Al2GeO7Si (010) (Cm), 11.8 Å thick; LAK (remark: doubtful: it includes the strain energy of another functional's geometry); surface formation energy: 1.9 J/m²